## Mg2PoSe in I-42d
HSE06 results
theoretical least direct gap: 2.33 eV

## potassium orthovanadate in P2_13
HSE06 results
theoretical least direct gap: 5.74 eV